Computed values

Within r2SCAN, Cl diffusion along the Σ7 (321)[-111] symmetric tilt grain boundary in bcc Mo (remark: this method missed its lab check) is found to have a Q along [-111] (formation + migration) of 0.65 eV, a Q along [1-45] (formation + migration) of 3.15 eV, a change in diffusion activation energy from bulk to boundary (direction of lowest activation energy) of -2.42 eV and an Ea,gb(min) − Ea,bulk + ΔE_seg of -4.63 eV.

Within rev-vdW-DF2, a lone Pd adatom on an octahedrally coordinated (1T) SnS2 monolayer (remark: the same calculation in r2SCAN+rVV10 missed its lab check on metal adatoms) is found to have an adatom adsorption energy, E_ads = E(slab+atom) − E(slab) − E(atom) of -3.413 eV.

The Pt_Si defect in 4H-SiC (4H polytype, charge 0, spin 1, on the hexagonal site of Si, about Cs symmetry, nucleus: Si with 4 C at 1.85 to 1.89 Å, 3.13 Å from the atom with the most spin, mean of 2 alike) was studied in DD-PBE0 on HSE06 geometries (remark: the ground state is unsure), where its local spin population from Voronoi analysis equals 0.027 electrons.

Within collision-limit rate theory on PW6B95-D3(BJ)//ωB97X-D3(BJ), the homogeneous gas reaction in which Ti(CH3)Cl3 and AlH(CH3)2 swap ligands to yield TiH(CH3)Cl2 and Al(CH3)2Cl (remark: not checked against measurements; no saddle was found, and the real rate may be far lower) is found to have a common logarithm of an upper bound on the second-order rate coefficient in cm³ molecule⁻¹ s⁻¹ at 100 °C in the infinite-pressure limit of -11.4, a common logarithm of an upper bound on the second-order rate coefficient in cm³ molecule⁻¹ s⁻¹ at 200 °C in the infinite-pressure limit of -10.8, a common logarithm of an upper bound on the second-order rate coefficient in cm³ molecule⁻¹ s⁻¹ at 300 °C in the infinite-pressure limit of -10.4 and a common logarithm of an upper bound on the second-order rate coefficient in cm³ molecule⁻¹ s⁻¹ at 400 °C in the infinite-pressure limit of -10.2.

Within r2SCAN on r2SCAN+rVV10 geometries, a Cl atom (bonded to Hf; one of 2 alike) of intact adsorbed HfCl4 on adsorbate-free β-Si3N4(10-10) (areal coverage of 0.76 per square nanometer) (remark: partly dissociated, with a bond stretched by over 18%; at best metastable, as a reacted form is lower) is found to have a ground-state partial charge on Cl from Bader analysis of -0.53 e, a final-state partial charge on Cl from Bader analysis, including the charge of the core hole of 0.10 e, an increase in the adsorbate's Bader electron population with the core hole (an overestimate of the charge transfer) of 0.22 and a highest minus lowest initial-state Cl 2p3/2 core-level shift (CLS) among like atoms of 0.24 eV.

A Cl atom (bonded to 2 Ga of the surface) of reacted SiH2Cl2 (split into SiH2 (on O) and 2 × Cl (on Ga)) on bare β-Ga2O3(010) (coverage 0.73 per nm²) was studied in r2SCAN ΔSCF on r2SCAN+rVV10 geometries (remark: not checked against measurements; the surface is metastable, as it has a lower form; other products may be lower), where its ΔBE(Cl 2p3/2) vs. Cl bonded to Si in SiH2Cl2(g) equals -0.92 eV, its Cl 2p3/2 CLS in the initial-state approximation, relative to Cl bonded to Si in isolated SiH2Cl2 molecules equals 0.92 eV and its final-state relaxation contribution to the Cl 2p3/2 chemical shift from chlorine bonded to silicon in the free SiH2Cl2 molecule equals -1.84 eV.

Within PBEsol on HSE06 geometries, the Mg_Ge defect in quartz-type GeO2 (charge +2, spin 2, about C1 symmetry, nucleus: Ge with 4 O at 1.74 to 1.80 Å, 1.8 Å from the atom with the most spin) (remark: a lower, rearranged state exists; the ground state is unsure; another electronic state than HSE06's; the isotropic part lacks core polarization) is found to have a ⁷³Ge Fermi contact hyperfine interaction of 7.15 MHz and an anisotropic ⁷³Ge hyperfine coupling constant b (A∥ = a + 2b) of -0.04 MHz.

Within r2SCAN, an O atom (bonded to 2 In and 1 Zn; 2.86 Å from the defect) at interstitial H (charge +1; as a hydroxyl; nearest metals Zn at 2.5 Å, In at 2.7 Å, Zn at 3.0 Å, Zn at 3.1 Å and Ga at 3.4 Å) in amorphous InGaZnO4 of low density (5.24 g/cm³) (remark: such values missed their lab check; a learned potential made the glass; includes a lasting rearrangement of the glass) is found to have a nuclear quadrupole coupling constant C_Q of ¹⁷O of 3.92 MHz and an asymmetry parameter of the nuclear quadrupole interaction of 0.04.

Within r2SCAN, H interstitial in amorphous In-Al-Zn-O (In:Al:Zn = 3:1:2) (charge +1, H bonded to an O whose In neighbours lie at 2.17, 2.19, 2.53 Å, next O at 1.67 Å from the H) (remark: a learned potential made the glass; this method's wavenumbers just missed their lab check) is found to have a harmonic vibrational frequency of the O-H stretch of 3163 cm-1, a bond length d(O-H) of 0.993 Å and a net atomic charge of H from Bader analysis of 0.60 e.

Within RPBE + harmonic transition-state theory on rescaled r2SCAN geometries and vibrations, chlorine diffusing interstitially in Ti2AlC (P63/mmc, hexagonal) (highest-D direction, (001) in-plane, exposed to HCl and H2 each at 1 bar, Henrian behavior and no compound precipitation assumed) (remark: not checked against measurements; one saddle of the network is mostly a move of host atoms, with an assumed prefactor; a lower path may have been missed) is found to have a base-10 logarithm of the permeability in atoms per meter per second at 100 °C of -24.8, a base-10 logarithm of the permeability in atoms per meter per second at 400 °C of -5.9 and a base-10 logarithm of the permeability in atoms per meter per second at 800 °C of 3.0.

A surface O atom (bonded to 3 Hf; 3.7 Å below the adsorbate-free surface's top heavy atom) beside intact adsorbed HCHO on amorphous HfO2 with 6.7 OH groups/nm² (areal coverage of 0.84 per square nanometer) was studied in r2SCAN+rVV10 (remark: one small patch, and a learned potential made the glass; at best metastable, as a reacted form is lower; a bond of the surface opens), where its smallest bond length d(O–Hf) equals 2.00 Å and its maximum bond distance r_max(O–Hf) equals 2.32 Å.

Within r2SCAN+rVV10, the band of the Si-O stretch of OH bonded to Si (mixed with the motion of the slab's own bonds; bend of OH bonded to Si; 5 modes per cell) at the reacting site before the step O-Ru(C5H5)(CO)2* + H2O → O-Ru(OH)(CO)2* + CpH (earlier: RuCpEt(CO)2 binds at O-H and loses Et as C2H6) on Q³ α-cristobalite SiO2(101) surface (4.9 SiOH nm⁻²) (supercell cross-section 1.6 nm²) (remark: such values missed their lab check in r2SCAN+rVV10) is found to have a harmonic freq. (intensity-weighted avg.) of 915 cm-1 and a harmonic wavenumber after deuteration (H → D) of 905 cm-1.

the gas-phase dissociative electron attachment e⁻ + VHEt3 → VEt3⁻ (rearranged) + H was studied in B2GP-PLYP-D3(BJ)//ωB97X-D3(BJ) (remark: not checked against measurements), where its 0 K thermochemical threshold energy equals 1.48 eV.

the homogeneous gas reaction in which NbI5 and TiCl4 swap ligands to yield NbClI4 and TiCl3I was studied in PBE0-D3(BJ)//ωB97X-D3(BJ) (remark: not checked against measurements), where its relative enthalpy ΔH of the singlet TS in step 2 of 2 at 298 K (separated reactants as zero) equals -11.9 kJ mol⁻¹.

Interstitial Fe in YAG (Y3Al5O12) (Ia-3d) was studied in DD-RSH-CAM (remark: a lower state may be missing; this method missed its lab check on levels), where its emission FWHM at 300 K for electron capture in charge state +3 equals 0.79 eV.

Within PBEsol ΔSCF on r2SCAN+rVV10 geometries, a surface In atom (bonded to 3 As, and to F of the adsorbate; 0.5 Å below the adsorbate-free surface's top heavy atom) beside reacted SF6 (split into F3S (with no bond to the surface), F (on In), F (on As) and F (on Ga)) on clean In0.5Ga0.5As(110) surface (areal coverage of 0.69 per square nanometer) (remark: its lab check passed, but had no case like this; the alloy is an ordered stand-in; its calibration, in a metal, may not carry over; other products may be lower) is found to have an In 3d5/2 binding energy (referenced to the vacuum level of the adsorbate-free surface, calibrated to one measured line) of 449.20 eV.

A random O atom in amorphous ternary oxide containing gallium and zinc in a mole ratio of 2 to 1 (defect-free) was studied in r2SCAN with a full core hole (remark: such values missed their lab check; a learned potential made the glass), where its site-to-site scatter of the normalized first moment of the O K-edge absorption spectrum (1σ, 64 sites) equals 0.20 eV, its centre of gravity of the oxygen K-edge absorption spectrum in the range 528–548 eV (broadened by 1 eV, calibrated to the experimental ZnO peak), mean for the 30 sites with 2 Ga and 1 Zn nearest neighbours equals 538.74 eV, its centre of gravity of the oxygen K-edge absorption spectrum in the range 528–548 eV (broadened by 1 eV, calibrated to the experimental ZnO peak), mean for the 4 sites with 2 Ga and 2 Zn nearest neighbours equals 538.76 eV, its centre of gravity of the oxygen K-edge absorption spectrum over 528–548 eV, with 1 eV broadening and calibration to the measured peak of ZnO, averaged across the 18 sites with 3 Ga as bonded neighbours equals 538.85 eV, its centre of gravity of the oxygen K-edge absorption spectrum in the range 528–548 eV (broadened by 1 eV, calibrated to the experimental ZnO peak), mean for the 7 sites with 1 Ga and 2 Zn nearest neighbours equals 538.68 eV and its centre of gravity of the oxygen K-edge absorption spectrum in the range 528–548 eV (broadened by 1 eV, calibrated to the experimental ZnO peak), mean for the 4 sites with 1 Ga and 3 Zn nearest neighbours equals 538.64 eV.

Within HSE06, the Si_Al–Hf_Al center in θ-Al2O3 (charge +1, spin 1/2, on the Al site with 4 O at a mean 1.77 Å and the Al site with 6 O at a mean 1.93 Å, about Cs symmetry, nucleus: Al with 6 O at 1.81 to 2.00 Å, 3.05 Å from the atom with the most spin, mean of 2 alike) (remark: this charge is never the stable one; the isotropic part lacks core polarization) is found to have an a_iso(²⁷Al) of 64.4 MHz and a ²⁷Al anisotropic hyperfine constant b (A∥ = a + 2b) of 1.73 MHz.

Within LAK on r2SCAN geometries, an O atom (bonded to 1 Ga and 3 Zn; 3.24 Å from the defect) at an O vacancy with one H 2.5 Å away (charge -1; as H on metal; the missing O was bonded to 1 Ga and 2 Zn; the metals nearest to the vacant site are Zn at 1.3 Å, Ga at 1.7 Å, Ga at 2.8 Å, Zn at 2.9 Å and Zn at 3.4 Å) in amorphous multicomponent oxide with In, Ga and Zn cations in a mole ratio of 1:3:6 (remark: such values missed their lab check; a learned potential made the glass; metals trap two of the electrons, and in HSE06 such forms are almost never as stable as charge +1) is found to have a nuclear quadrupole coupling constant C_Q of ¹⁷O of 4.29 MHz.

The reaction Ge2H5* → GeH* + GeH4(g) (elimination from an adsorbed fragment; the group's GeH3 leaves with one of its own H atoms) at the two atoms of one dimer (Ge-Ge2H5 and Ge-H) on otherwise H-covered Si(001)-2×1 (2.36 nm² cell) was studied in transition-state theory on r2SCAN+rVV10 (remark: not checked against measurements; the products lie above the transition state), where its decadic logarithm of the kinetic constant in 1/s from the starting configuration of the reaction path at 400 °C equals 2.1, its decadic logarithm of the kinetic constant in 1/s from the starting configuration of the reaction path at 600 °C equals 4.6, its decadic logarithm of the kinetic constant in 1/s from the starting configuration of the reaction path at 800 °C equals 6.2 and its decadic logarithm of the kinetic constant in 1/s from the starting configuration of the reaction path at 1000 °C equals 7.3.

the reaction Al(CH3)* → Al* + CH3* on Al-terminated Al3Ta(110) precovered with 17.2 Al per nm² (cell cross-section 1.4 nm^2) was studied in optB88-vdW//rev-vdW-DF2 (remark: the same calculation in rev-vdW-DF2 missed its lab check on clean surfaces' barriers; the surface itself rearranges; the saddle has no imaginary mode on a rigid slab), where its ETS − E(separately adsorbed products) equals 0.32 eV.

A Zn atom (bonded to 4 O at 1.91 to 2.09 Å) in amorphous ternary oxide containing gallium and zinc in a mole ratio of 1 to 1 (quenched structure 5, no defects) was studied in HSE06 on r2SCAN geometries (remark: such values missed their lab check; a learned potential made the glass), where its ⁶⁷Zn NQCC (C_Q) equals 23.0 MHz.

the reaction Hf(MeCp)(NH)* → Hf(MeCp)N* + H* on Hf/N-terminated HfN(100) was studied in rev-vdW-DF2 (remark: this method puts whole depositions too far uphill), where its surface reaction energy ΔE, each adsorbate in its own cell equals 0.56 eV.

the gas-phase protolysis Co(CH2CHCH2)(CO)3 + H2O2 → Co(OOH)(CO)3 + CH3CHCH2 was studied in r2SCAN-D4//ωB97X-D3(BJ) (remark: the same calculation in ωB97M-V missed its lab check on activation energies), where its enthalpy of activation at 298 K (singlet pathway, from separated reactants) equals 68.3 kJ mol⁻¹.

Within RPBE//rev-vdW-DF2, the splitting of SiH3CH3* into CH3* and SiH3* on the silicon-terminated (10-12) face of TaSi2 already carrying 15.7 adsorbed fluorine atoms per square nanometer (cell cross-section 1.53 nm^2) (remark: the layer has a lower arrangement that the search missed; the barrier may be too high, as the path starts above the reactants' lowest state; the surface itself rearranges; counts from the reactant's rearranged layer; the top may be too high, as its layer is in a higher form than the reactant's; the search may have missed a lower arrangement of the layer; may include a further rebuilding of the surface; the clean surface's value is doubtful) is found to have a coverage-induced shift of the transition-state energy from its clean-surface value, both relative to the gas phase of 1.48 eV.

CN adsorbed on Al/Co-terminated CoAl(110) precovered with 4.4 N per nm² (0.91 nm² cell) was studied in RPBE//rev-vdW-DF2 (remark: the same calculation in rev-vdW-DF2 missed its lab check on clean surfaces), where its E_form (ref. CH4(g), NH3(g), H2(g)) equals 2.71 eV and its ΔΔE_ads vs. clean surface (positive = weaker binding) equals 0.49 eV.

an unsupported (001) nanosheet comprising 6 cationic layers of orthorhombic Pca21-HfO2 (c-polar, 1×2 cell, 2 OH⁻ on the +P face and 2 H⁺ on the −P face, 1 Al-for-Hf and 1 F-for-O per 52 Å² cell, dopants in the surface cation layer at the −P end) was studied in LDA on r2SCAN+rVV10 geometries (remark: the same calculation in r2SCAN+rVV10 missed its lab check; includes a rearrangement of a face with the dopants in the middle), where its segregation energy relative to the film center (negative = favorable) equals -1.198 eV per Al.

the aqueous reaction with reactants HCl and Hf(OH)3(NHHfF3) and products HfF3Cl and Hf(OH)3(NH2) (purely implicit solvation in pure water, undissociated molecules at 1 M) was studied in r2SCAN-D4/SMD//B3LYP-D4 (remark: checked against only a few measurements), where its Gibbs free energy change for the reaction at 25 °C equals -73.0 kJ mol⁻¹.

Within r2SCAN-D4//rev-vdW-DF2, the sublimation 1/2 Li2(C11H25N2Si)2(s) → LiC11H25N2Si(g) (C11H25N2Si has SMILES CC(C)[N-][Si](C)(C)CN1CCCCC1) (molecular solid, space group: C2/c, formula units per primitive cell: 2) (remark: the same calculation in rev-vdW-DF2 missed its lab check on differences between like compounds) is found to have an E_sub (no ZPE or thermal corrections) of 165.3 kJ mol⁻¹ and an enthalpy of sublimation at 298 K, estimated as the static sublimation energy minus 2RT of 160.3 kJ mol⁻¹.

Ge on Zr's site next to Ti on Zr's site in monoclinic ZrO2 (P21/c) (charge +1, spin 1/2, about C1 symmetry, nucleus: Ti with 7 O at 1.84 to 2.44 Å, part of the defect, 2.02 Å from the atom with the most spin) was studied in DD-PBE0 on HSE06 geometries (remark: not checked against measurements; a lower, rearranged state exists; the sign means little, as η is near 1), where its ⁴⁷Ti QCC equals 25.2 MHz.

The band of the O-H stretch of weakly hydrogen-bonded OH bonded to three Mg (2 modes per cell) at the reacting site after the step O-H* + Hf(NMe2)4 → O-Hf(NMe2)3* + HNMe2 on MgO(111) bearing 13.1 bridging OH per nm² (supercell cross-section 0.9 nm²) was studied in PBEsol (remark: such values missed their lab check in r2SCAN+rVV10; the product may have lower forms), where its harmonic freq. (intensity-weighted avg.) equals 3766 cm-1.

Within HSE06, amorphous indium tin oxide (In:Sn = 9:1 in atomic ratio) with interstitial hydrogen (mean over 3 sites with 1 In + 1 Sn around the site, Fermi level at the conduction band minimum, against ½H2) (remark: a learned potential made the glass; not checked against measurements) is found to have a formation energy E_f of the -1 charge state (-1 state restricted to the hydride) of 1.66 eV.